{"compound": "Sr₂CrF₈", "space_group": "C2/m, monoclinic", "method": "r2SCAN+U", "computed band gap Eg [eV]": 1.02}
{"compound": "C12H8Cl2N2Pb", "space_group": "C2/c", "method": "r2SCAN+rVV10 shifted to the HSE06 gap", "direct-transition absorption onset at α = 1 × 10⁴ cm⁻¹ [eV]": 3.71, "computed excess of the optical onset over the energy gap [eV]": 0.50, "direct-transition absorption onset at α = 10 × 10⁴ cm⁻¹ [eV]": 3.92, "direct-transition absorption coefficient α(589 nm) [per μm]": 0.00, "ideal PCE at 0.5 μm absorber thickness (direct transitions only) [%]": 1.0}
{"compound": "OsAsSe", "space_group": "P2₁/c, monoclinic", "method": "DFT-r2SCAN", "E_f [eV per atom]": -0.30}
{"compound": "Nb₄GaSiC₂", "space_group": "P6̄m2, hexagonal", "method": "DFT-r2SCAN", "DOS(EF) [per eV per atom]": 0.32}
{"compound": "ZnNpF₆", "space_group": "Fm3̄m, cubic", "method": "DFT-HSE06", "computed lowest direct bandgap [eV]": 4.24}
{"compound": "K₃CmBr₆", "space_group": "P2₁/c, monoclinic", "method": "r2SCAN+rVV10", "Cm local moment mCm [μ_B]": 6.74}
{"compound": "FeNpI₆", "space_group": "P3̄1m, trigonal", "method": "r2SCAN+U+rVV10", "nearest-neighbour bond length d(Fe–I) [Å]": 2.86, "nearest-neighbour bond length d(Np–I) [Å]": 3.00}
{"compound": "MgIrAs", "space_group": "Pnma", "method": "DFT-r2SCAN", "mean net atomic charge of Mg from Bader analysis [e]": 1.65, "mean net atomic charge of Ir from Bader analysis [e]": -1.19, "mean net atomic charge of As from Bader analysis [e]": -0.47}
{"compound": "MgRhAu₂", "space_group": "I4/mmm, tetragonal", "method": "DFT-r2SCAN", "magnesium electric field gradient (Vzz) [×10²¹ V/m²]": 0.55, "Mg-site field-gradient asymmetry parameter": 0.00, "magnitude of the Mg quadrupole coupling constant [MHz]": 2.67, "highest nuclear quadrupole resonance frequency of magnesium [MHz]": 0.800, "rhodium electric field gradient (Vzz) [×10²¹ V/m²]": -3.67, "Rh-site field-gradient asymmetry parameter": 0.00}
{"compound": "Nb₂S", "space_group": "P4/nmm, tetragonal", "method": "r2SCAN+rVV10", "niobium 4d occupation number per atom": 4.2, "occupied Nb 4d band center relative to the Fermi level [eV]": -2.45, "sulfur 3p occupation number per atom": 4.4, "occupied S 3p band center relative to the Fermi level [eV]": -5.41}
{"compound": "Fe₃Ni₁₂Ga", "space_group": "P4/mmm, tetragonal", "method": "DFT-r2SCAN", "G [GPa]": 104, "E [GPa]": 267, "negative ratio of transverse to axial strain": 0.29, "density [g/cc]": 8.96, "incompressibility K [GPa]": 208, "universal anisotropy": 0.85}
{"compound": "thorium monoarsenide (ThAs)", "space_group": "Fm3̄m, cubic", "method": "r2SCAN+rVV10", "plasma energy ħω_p [eV]": 5.43, "root-mean-square Fermi velocity [×10⁵ m/s]": 6.64, "interconnect figure of merit ρλ [×10⁻¹⁶ Ω m²]": 12.0}